Computed values

| Compound | Space group | Case | measured | Functional | Remark | Result |
|---|---|---|---|---|---|---|
| AlIn₄As₄Sb | R3m | - | - | hybrid DFT (HSE06) | - | computed smallest direct gap 0.520 eV |
| Sn₂PbZnP₃Sb | P1 | biaxial ε∥ = +1%, (100) plane | - | DFT (r2SCAN) | - | longest distance from Pb to its first shell of neighbours 2.984 Å; strain normal to the (100) plane -1.422 % |
| VTi₄HfN₆ | P4/mmm | - | - | DFT (PBEsol) | - | energy of formation -1.76 eV per atom |
| Ga₂Ir₂Gd | I4/mmm | uniaxially strained by +2% along [001], zero transverse strain | - | hybrid DFT (HSE06) | - | net moment 1.44 μB per atom |
| Tl₄H₂SeSBr₂ | Pm | - | - | DFT (PBEsol) | - | energy of formation -0.47 eV per atom |
| Lu2ZnC | P63/mmc | - | - | hybrid DFT (HSE06) | doubtful: it relaxed to a cell whose proportions differ from the given one's by over 8% | density of states within about 0.2 eV of the Fermi level 0.600 states/eV per atom |
| SnCs₂BrCl₃I₂ | Fmm2 | biaxial ε∥ = +3%, (100) plane | - | r2SCAN+D3(BJ) | - | energy relative to the unstrained cell 2.690 meV/atom; mean in-plane stress, positive in tension 0.385 GPa |
| SnY₂CaO₆ | R3 | biaxial ε∥ = +1.5%, (101̄0) plane | - | evGW0@r2SCAN | - | computed smallest direct gap 5.850 eV |
| rock-salt ZnO | Fm3̄m | uniaxially strained by -1.5% along [111], zero transverse strain | ZnO (wurtzite, P63mc): static permittivity = 8.2 (clamped (constant strain), infrared reflectivity) | DFT (PBEsol) | - | static permittivity 23.3 |
| PtNiBr₆ | R3̄ | - | - | LAK | not the ground state | net moment 0.26 μB per atom |
| AlGa₃P₂As₂ | P3m1 | +0.8% [11̄00] uniaxial strain | - | DFT (r2SCAN) | - | lattice constant a 3.944 Å; lattice constant c 12.91 Å; density 4.298 g/cm³; mean distance to the nearest neighbour 2.392 Å; shortest distance from Al to its first shell of neighbours 2.390 Å; longest distance from Al to its first shell of neighbours 2.465 Å |
| LaZnSbN | R3m | - | - | BLYP | - | energy of formation -0.78 eV per atom |